DFT (r2SCAN) predicts that ordered SnAs₀.₅P₀.₅ (space group R-3m, no. 166) has a mean Bader effective charge Q_B of Sn of 0.83 e, a mean Bader effective charge Q_B of As of -0.76 e and a mean Bader effective charge Q_B of P of -0.91 e.

r2SCAN+rVV10 gives Cu2AlCl6 (space group Ibam) a formation energy of -1.19 eV per atom.

DFT (r2SCAN) gives Pd₃Pt₂Zn (space group Cmmm, no. 65) a palladium 4d occupation number per atom of 9.3, a centroid of the occupied Pd 4d PDOS (E_F = 0) of -2.79 eV, a platinum 5d occupation number per atom of 9.1, a centroid of the occupied Pt 5d PDOS (E_F = 0) of -2.94 eV, a zinc 3d occupation number per atom of 10 and a centroid of the occupied Zn 3d PDOS (E_F = 0) of -7.02 eV.

r2SCAN+rVV10 predicts that C16H11NO2 (space group P-1) has a C–H nearest-neighbor distance of 1.08 Å, a C–O nearest-neighbor distance of 1.22 Å, a C–N nearest-neighbor distance of 1.31 Å and a distance between nearest carbon atoms of 1.35 Å.